Simulation summary

r²SCAN predicts that BCuHg2S4 (I-4) has a theoretical E_gap of 0.4 eV.
MS2 predicts that PbSi3Sn4 (R3m) has a theoretical E_gap of 0.0 eV.
r²SCAN gives NiAuAl2 (R3m) a theoretical E_gap of 0.0 eV.
HSE predicts that CsK2O8P2Sc (P-3m1) has a theoretical E_gap of 6.2 eV.
HSE predicts that Ru3Sc2Sn (Cmmm) has a theoretical E_gap of 0.0 eV.
HSE gives Ga4S4SeTe (Imm2) a theoretical E_gap of 3.0 eV.
GGA-PBEsol predicts that Al4As3InN2 (R3m) has a theoretical E_gap of 0.0 eV.
DD-RSH-CAM gives SrTiBr6 (R-3m) a theoretical E_gap of 4.5 eV.
HSE gives Cs4AuCuAs2 (C2/m) (at 2 GPa) a theoretical E_gap of 1.5 eV.
HSE gives Co6GaIn2Sc3 (C2/m) a theoretical E_gap of 0.0 eV.
HSE predicts that MoNbW2 (P-1) has a theoretical E_gap of 0.0 eV.
Hartree-Fock gives LT-zirconium molybdate (-1% strain applied along the [010] axis) a theoretical E_gap of 12.9 eV.